Computed values

Task: estimate the r2SCAN result for ZrTa2Nb3 (space group P4/mmm).
Answer: calculated band gap 0.00 eV